Computed values

compound & space group & theory & result \\
\hline
FeCuZn & I4mm & DFT (r2SCAN) & absorption of a small sphere in water (400 to 700 nm) 23 μm²/μm³; absorption of a small sphere in water (700 to 1350 nm) 4.3 μm²/μm³ \\
YPdAu$_{2}$ & Fmmm & DFT (r2SCAN) & absorption of a small sphere in water (400 to 700 nm) 17 μm²/μm³; absorption of a small sphere in water (700 to 1350 nm) 5.7 μm²/μm³ \\
Er$_{5}$S$_{7}$ & C2/m & DFT (r2SCAN) & colour CIELAB (L*) 45; colour CIELAB (a*) 1; colour CIELAB (b*) -9; colour CIELAB (C*) 9 \\
Cs$_{2}$NaTiF$_{6}$ & C2/m & hybrid DFT (HSE06) & calculated least direct gap 3.26 eV \\
Ra$_{2}$NpO$_{2}$(PO$_{4}$)$_{2}$ & C2/m & r2SCAN+U & electrons per atom (filled shells, O 2p) 4.9; band centre from the valence band top (filled shells, O 2p) -2.39 eV \\
AgZn$_{2}$WO$_{6}$ & C2/m & DFT (r2SCAN) & volume 12 Å³ per atom \\
RbMgInBr$_{6}$ & P-31c & r2SCAN+rVV10 & band centre from the valence band top (filled shells, Br 4p) -1.09 eV \\
VCl$_{2}$·2H$_{2}$O & C2/m & r2SCAN+U+rVV10 & energy of formation -1.3 eV per atom \\